First-principles data

Si(100)-2×1 fully terminated by H–Si–Si–H dimers, reaction Si-H* + Zr(NEtMe)4 → Si-Zr(NEtMe)3* + HNEtMe (ligand exchange on a hydrogen-ended surface), cell area 1.18 nm² | HSE06-D3(BJ)//r²SCAN+rVV10 with a ωB97M-V cluster correction (remark: not checked against measurements) | adsorption energy before reaction (negative if bound) -0.94 eV | reaction energy (from the separated reactants to the separated products) -0.37 eV | reaction energy (from the separated reactants to the adsorbed products, before desorption) -0.77 eV | desorption energy of the gaseous product 0.41 eV
hydroxylated α-Al$_{2}$O$_{3}$(0001) slab carrying 15.3 bridging OH groups per square nanometre, reaction O-Si(SiCl3)Cl2* + H2O → O-Si(SiCl3)Cl(OH)* + HCl (co-reactant's ligand exchange; following O-H* + Si2Cl6 → O-Si(SiCl3)Cl2* + HCl; the grafted Si is bonded to one O and two OH of the surface; SiCl3 = trichlorosilyl), cell area 1.37 nm² | rev-vdW-DF2//r²SCAN+rVV10 (remark: not checked against measurements) | adsorption energy before reaction (negative if bound) -0.74 eV | reaction energy (from the separated reactants to the separated products) -0.04 eV | reaction energy (from the separated reactants to the separated products, at the best site found) -0.15 eV | reaction energy (from the separated reactants to the adsorbed products, before desorption) -0.47 eV | desorption energy of the gaseous product 0.43 eV